{"compound": "B-doped layered hexagonal Al0.67Sc0.33N (8.33% of cation sites, layers held flat)", "system": "Al28Sc16B4N48 SQS supercell, one configuration, coherent with wurtzite (0001) at -3% biaxial strain", "method": "r²SCAN+rVV10", "volume per cation site [Å³]": 20.91, "c/a ratio": 1.548, "mean in-plane stress (positive if tensile) [GPa]": -27.3}
{"compound": "aqueous process yielding P(O)(OH)2(OIn(OH)2(H2O)) + SbH3 from H3PO4 + In(OH)2(SbH2)(H2O)", "system": "1 M in pure H2O, no dissociation, no explicit solvent waters", "method": "ωB97M-V/SMD//B3LYP-D4", "remark": "checked against only a few measurements", "Gibbs energy of reaction at 25 °C [kJ/mol]": 10.4, "electronic energy of reaction [kJ/mol]": 0.6}
{"compound": "bare TiN(100)", "system": "ordered monolayer of the thiol C12H10S (R-SH → RS* + ½ H2, R = biphenyl-4-yl), 3.2 molecules per nm², 2 per cell", "method": "optB88-vdW on rev-vdW-DF2 geometries", "remark": "not checked against measurements; noisy by about 0.05 eV", "work function of the uncoated surface [eV]": 3.19}
{"compound": "boron phosphide (BP)", "space_group": "F-43m, no. 216", "system": "1/2⟨110⟩{001} edge dislocation, Burgers vector 1/2⟨110⟩, line along ⟨110⟩, glide plane (001), core structure: 5/7 ring, dipole array with cores 15 Å apart", "method": "DFT-r2SCAN", "remark": "not checked against measurements; depends a little on where the elastic correction puts the line; the crystal between the cell's cores is strongly sheared", "core energy (core radius b, mean of the B and P cores) [eV/Å]": 0.383}
{"compound": "bare tungsten(110)", "system": "reaction [C5H14NSi]* + Hf(OiPr)4 → OiPr* + [C5H14NSi]Hf(OiPr)3* (Hf(OiPr)4 = tetraisopropoxohafnium) at a full inhibitor layer of (dimethylamino)trimethylsilane (bound by SiMe3(NMe2) → SiC5H14N* + ½ H2; 2.0 per nm²), in-plane cell area 1.48 nm², pressure of the gas 10 Pa", "method": "transition-state theory on optB88-vdW//r²SCAN+rVV10", "remark": "not checked against measurements; with estimated vibrations", "log10 of the rate constant of the reaction from the adsorbed state in s⁻¹ (250 °C)": -11.7}
{"compound": "amorphous phase of In-Ga-Zn-O with 1:1:4 cation stoichiometry", "system": "Zn atom (bonded to 4 O; 3.80 Å from the defect) at an O vacancy holding two H (charge 0; as two H on metals; the missing O was bonded to 2 Ga and 1 Zn; nearest metals Zn at 1.9 Å, Ga at 1.9 Å, Ga at 2.1 Å, Ga at 3.0 Å and Ga at 3.1 Å)", "method": "HSE06 on r²SCAN geometries", "remark": "such values missed their lab check; a learned potential made the glass; includes a lasting rearrangement of the glass", "quadrupole coupling C_Q of ⁶⁷Zn [MHz]": 15.7}
{"compound": "SrF2(111)", "system": "reaction Sr(CH3)* + F* + CH4(g) → Sr(CH3)2* + HF(g) at a top Sr atom (originally bonded to 7 F), 1.29 nm² cell", "method": "HSE06-D3(BJ)//r²SCAN+rVV10", "remark": "not checked against measurements", "reaction energy of the ligand's uptake [eV]": 3.07}
{"compound": "CH2C(O)CHC(CH2)O on the (111) surface of nickel", "method": "optB88-vdW//rev-vdW-DF2", "remark": "the same calculation in rev-vdW-DF2 missed its lab check", "formation energy (against CH4(g), H2O(g) and H2(g)) [eV]": 5.16}
{"compound": "conversion of Ta(CH3)3Cl2* + H* to Ta(CH3)2Cl2* + CH4* on the N termination of ε-TaN(10-11)", "method": "harmonic transition-state theory on optB88-vdW//rev-vdW-DF2", "remark": "the same calculation in rev-vdW-DF2 missed its lab check on barriers; a lower path, on which other bonds change too, may exist; a much lower path may exist", "log10 of the forward rate constant in s⁻¹ (200 °C, per site at unit coverages)": -6.1, "log10 of the forward rate constant in s⁻¹ (300 °C, per site at unit coverages)": -2.8, "log10 of the forward rate constant in s⁻¹ (400 °C, per site at unit coverages)": -0.4, "log10 of the backward rate constant in s⁻¹ (300 °C, per site at unit coverages)": -5.1}
{"compound": "amorphous InGaZnO4 quenched at 3 K/ps", "system": "O atom (bonded to 1 In, 1 Ga and 1 Zn; 3.27 Å from the defect) (the higher in coupling of 2 such) at an O vacancy (charge 0; the missing O was bonded to 1 In, 1 Ga and 2 Zn; nearest metals Zn at 1.4 Å, Zn at 1.7 Å, In at 2.3 Å, Ga at 2.7 Å and Ga at 3.1 Å)", "method": "LAK on r²SCAN geometries", "remark": "such values missed their lab check; a learned potential made the glass; includes a lasting rearrangement of the glass", "quadrupole coupling C_Q of ¹⁷O [MHz]": 3.67}
{"compound": "gas-phase reaction SiI(CH3)3 → Si(CH3)3 + I", "method": "ωB97M-V//PBE0-D3(BJ)", "remark": "not checked against measurements", "reaction enthalpy at 298 K [kJ/mol]": 338.3}
{"compound": "isolated neutral Si–Ni diatomic system", "system": "sign convention: + for a positive Ni end, state: lowest found", "method": "scalar-relativistic r²SCAN", "dipole moment (1.1 Å apart) [D]": -0.55, "dipole moment (1.2 Å apart) [D]": -0.22, "dipole moment (1.3 Å apart) [D]": 0.14, "dipole moment (1.4 Å apart) [D]": -0.11, "dipole moment (1.5 Å apart) [D]": 0.19, "dipole moment (1.6 Å apart) [D]": 0.43}
{"compound": "amorphous phase of In-Ga-Zn-O with 3:1:1 cation stoichiometry", "system": "Zn atom (with a share of the trapped electrons; neighbours O at 1.89, 1.98 and 2.27 Å; nearest metal Ga at 2.33 Å; 1.76 Å from the defect) at an O vacancy holding one H (charge -1; as H on metal; the missing O was bonded to 2 In and 1 Zn; nearest metals Ga at 1.1 Å, Zn at 1.8 Å, Zn at 2.0 Å, In at 3.3 Å and Zn at 3.4 Å)", "method": "HSE06 on r²SCAN geometries", "remark": "such values missed their lab check; a learned potential made the glass; it may ionize in a larger cell; metals trap two of the electrons, and in HSE06 such forms are almost never as stable as charge +1", "quadrupole coupling C_Q of ⁶⁷Zn [MHz]": 36.7, "field-gradient asymmetry η": 0.81}
{"compound": "CH3Cl(ads) → CH3(ads) + Cl(ads) on Al-terminated Al3Ti(110)", "method": "optB88-vdW//rev-vdW-DF2", "remark": "the same calculation in rev-vdW-DF2 missed its lab check", "activation barrier from the adsorbed reactant [eV]": 0.68, "energy of the transition state relative to the gas-phase reactant [eV]": 0.33}
{"compound": "monoclinic hafnia", "space_group": "P2_1/c, no. 14", "system": "As-on-O substitution (AsO), As displaced from the 3-coordinated O site on relaxation, 1×10²⁰ defects per cm³ of charge -1, orientation average, excluding phonon scattering by free carriers", "method": "HSE06 (partly with r²SCAN force constants) + T-matrix and Boltzmann transport", "remark": "the same calculation in r2SCAN missed its lab check on dopants that give free carriers; the defect's scattering is probably a little low; the host's anharmonic force constants fit less well than usual", "reduction of the lattice thermal conductivity at 300 K [%]": 28, "added thermal resistivity at 300 K [m K/kW]": 30}
{"compound": "gas-phase reaction WCl5 + SiF(OSiH3)3 → WCl4F + SiCl(OSiH3)3", "system": "second reactant: a molecular model of a fluoride; surface modeled: silica", "method": "transition-state theory with Eckart tunneling on PW6B95-D3(BJ)//ωB97X-D3(BJ)", "remark": "not checked against measurements; strong spin-orbit coupling is left out", "log10 of the rate constant in cm³ molecule⁻¹ s⁻¹ (100 °C, high-pressure limit)": -26.0, "log10 of the rate constant in cm³ molecule⁻¹ s⁻¹ (200 °C, high-pressure limit)": -23.9, "log10 of the rate constant in cm³ molecule⁻¹ s⁻¹ (300 °C, high-pressure limit)": -22.5, "log10 of the rate constant in cm³ molecule⁻¹ s⁻¹ (400 °C, high-pressure limit)": -21.5}
{"compound": "Pd5AgP", "space_group": "P4/mmm, no. 123", "system": "cell and coordinates from the r²SCAN meta-GGA", "method": "LAK", "ballistic conductance per area (across the (001) plane) [×10¹⁵ S/m²]": 0.577, "ballistic conductance per area (across the (100) plane) [×10¹⁵ S/m²]": 0.518, "ballistic conductance per area (across the (110) plane) [×10¹⁵ S/m²]": 0.557, "ballistic conductance per area (across the (101) plane) [×10¹⁵ S/m²]": 0.545, "ballistic conductance per area (across the (111) plane) [×10¹⁵ S/m²]": 0.554}
{"compound": "aniline adsorbed on Ru(0001), with a full layer of H in fcc hollows", "system": "undissociated, 0.99 molecules/nm²", "method": "r²SCAN+rVV10", "remark": "not checked against measurements", "adsorption energy (negative if bound) [eV]": -0.82}
{"compound": "amorphous oxide of In and Ga in the atomic ratio 3:1", "system": "In atom (bonded to 5 O and 1 H; to 6 O without the defect; 1.94 Å from the defect) at an O vacancy holding one H (charge -1; as H on metal; the missing O was bonded to 1 In and 2 Ga; nearest metals Ga at 1.8 Å, In at 2.0 Å, Ga at 2.7 Å, Ga at 3.0 Å and Ga at 3.5 Å)", "method": "DFT-r2SCAN", "remark": "such values missed their lab check, which had only other elements; a learned potential made the glass; it may ionize in a larger cell; metals trap two of the electrons, and in HSE06 such forms are almost never as stable as charge +1", "quadrupole coupling C_Q of ¹¹⁵In [MHz]": -119, "field-gradient asymmetry η": 0.75}
{"compound": "calcium- and hafnium-codoped wurtzite AlN, with 16.7% and 16.7% of cation sites occupied, respectively", "system": "film orientation (0001), +3% biaxial strain, Al32Ca8Hf8N48 simulation cell, one quasi-random structure", "method": "r²SCAN+rVV10", "volume per cation site [Å³]": 24.83, "c/a ratio": 1.463, "mean internal parameter u": 0.4043, "mean in-plane stress (positive if tensile) [GPa]": 7.7}
{"compound": "aluminum-doped HfO2 in the polar Pca2_1 phase, Al on 12.5% of cation sites with compensating V_O on 3.12% of O sites", "system": "film orientation (001), -2% biaxial strain, Hf28Al4O62 simulation cell, one quasi-random structure", "method": "r²SCAN+rVV10", "remark": "a more distorted form of the stress-free polar phase is lower", "mean Bader charge of Al [e]": 2.59, "mean Bader charge of Hf [e]": 2.72, "mean Bader charge of O [e]": -1.39}
{"compound": "a-HfO2 between two Ti3AlC(001) contacts", "system": "Hf atom (bonded to 5 O at 2.01 to 2.27 Å and 1 Al at 3.02 Å; 2.6 Å into the amorphous HfO2 from the electrode's outer plane) in a stack", "method": "PBEsol ΔSCF on r²SCAN geometries", "remark": "atoms' shifts narrowly missed their lab check; one small model of the interface; the stack's own moments are left out; a final state screened by an electron from the metal, up to 1 eV under the poorly screened one; the oxide's binding energies are probably too high", "difference of the Hf 4f binding energy from that of gaseous HfF4 (the solid's counted from the Fermi level, and the gas's from the vacuum level) [eV]": -8.69}
{"compound": "lutetium monosilicide (LuSi)", "space_group": "Cmcm, no. 63", "system": "Si vacancy (VSi)", "method": "PBEsol + dilute-defect thermodynamics", "remark": "the same calculation in r2SCAN missed its lab check on diffusion in compounds", "effective (Arrhenius) formation energy at 300 °C (stoichiometric crystal) [eV]": 2.27, "effective (Arrhenius) formation energy at 300 °C (0.2 at.% excess Lu) [eV]": 0.00, "effective (Arrhenius) formation energy at 300 °C (0.2 at.% excess Si) [eV]": 3.55}
{"compound": "BaMg2Si2", "space_group": "I4/mmm, no. 139", "system": "cell and coordinates from the r²SCAN meta-GGA", "method": "PBEsol + Boltzmann transport with a constant mean free path", "remark": "not checked against measurements", "transverse orbital magnetoresistance Δρ/ρ (averaged over three axes, with field times mean free path at 100 T nm) [%]": 3.3, "transverse orbital magnetoresistance Δρ/ρ (averaged over three axes, with field times mean free path at 1000 T nm) [%]": 110, "longitudinal orbital magnetoresistance Δρ/ρ (averaged over three axes, with field times mean free path at 100 T nm) [%]": 0.98, "longitudinal orbital magnetoresistance Δρ/ρ (averaged over three axes, with field times mean free path at 1000 T nm) [%]": 13}
{"compound": "a-SiO2 (normal density, bond-switching model)", "system": "reaction Si-O + H2O → Si-OH + H-O of one molecule with one Si-O bond, single 1.62 Å bond picked for low TS energy, attacked Si 4-fold coordinated by O, leaving O 2-fold coordinated by Si, bond angle at that O 122°", "method": "rev-vdW-DF2 on r²SCAN+rVV10 geometries", "remark": "barely checked against measurements; the glass is a bond-switching model; probably about 0.2 eV too low, to judge by coupled cluster on molecules; the attacked bond doesn't fully break", "transition-state energy (relative to the free gas and the empty glass) [eV]": 0.33, "activation barrier (from the molecule's lowest state beside the bond) [eV]": 0.84}
{"compound": "the gas-phase dissociation Ag(O2CH)⁻ → Ag⁻ + O2CH", "method": "ωB97M-V//ωB97X-D3(BJ)", "remark": "not checked against measurements", "dissociation energy at 0 K [eV]": 3.42}
{"compound": "rutile TiO2", "space_group": "P42/mnm", "system": "Mo on Ti's site", "method": "DFT-r2SCAN", "remark": "the spin is unsure", "unpaired electrons (charge +2)": 0.0, "unpaired electrons (charge +1)": 1, "unpaired electrons (charge 0)": 2, "unpaired electrons (charge -1)": 3, "local moment on the Mo atom (charge +1, in its PAW sphere) [μB]": 0.81, "local moment on the Mo atom (charge 0, in its PAW sphere) [μB]": 1.46}
{"compound": "4-layer stack of InSe in AbbA BccB AbbA BccB stacking", "system": "stacking order: bottom → top, anions: uppercase, doping: symmetric dual gate, carrier temperature: 300 K, geometry: fixed", "method": "r²SCAN+rVV10", "remark": "not checked against measurements", "share of the carriers on layer 3 from the bottom with 1×10¹³ holes per cm²": 0.34, "share of the carriers on layer 4 from the bottom with 1×10¹³ holes per cm²": 0.16, "share of the carriers on layer 1 from the bottom with 0.3×10¹³ holes per cm²": 0.15, "share of the carriers on layer 2 from the bottom with 0.3×10¹³ holes per cm²": 0.34, "share of the carriers on layer 3 from the bottom with 0.3×10¹³ holes per cm²": 0.35, "share of the carriers on layer 4 from the bottom with 0.3×10¹³ holes per cm²": 0.15}
{"compound": "LuNi2 Laves phase", "system": "cell and coordinates from the r²SCAN meta-GGA", "method": "LAK", "ballistic conductance per area (across the (001) plane) [×10¹⁵ S/m²]": 0.522, "ballistic conductance per area (across the (110) plane) [×10¹⁵ S/m²]": 0.544, "ballistic conductance per area (across the (111) plane) [×10¹⁵ S/m²]": 0.553}
{"compound": "Rh3InPbS2", "space_group": "R-3m", "system": "r2SCAN structure", "method": "r²SCAN + Boltzmann transport with a constant mean free path", "remark": "not checked against measurements", "transverse orbital magnetoresistance Δρ/ρ (averaged over three axes, with field times mean free path at 100 T nm) [%]": 1.6, "transverse orbital magnetoresistance Δρ/ρ (averaged over three axes, with field times mean free path at 1000 T nm) [%]": 67, "longitudinal orbital magnetoresistance Δρ/ρ (averaged over three axes, with field times mean free path at 100 T nm) [%]": 0.42, "longitudinal orbital magnetoresistance Δρ/ρ (averaged over three axes, with field times mean free path at 1000 T nm) [%]": 7.6}
{"compound": "luzonite Ga3AlAs4", "system": "Zn-on-Al substitution (ZnAl), atomically ordered alloy", "method": "DD-RSH-CAM", "remark": "this method missed its lab check", "highest stable charge [e]": 0.00, "lowest stable charge [e]": -1}
{"compound": "gaseous CoCl2(OMe2)", "system": "name: dichloro(dimethyl ether)cobalt", "method": "ωB97X-D3(BJ)", "Hirshfeld charge on the Co atom [e]": 0.40, "Hirshfeld charge on each Cl atom [e]": -0.30, "Hirshfeld charge on the dimethyl ether ligand [e]": 0.20, "Hirshfeld spin population on the Co atom": 2.72, "Hirshfeld spin population on each Cl atom": 0.12, "Hirshfeld spin population on the dimethyl ether ligand": 0.06}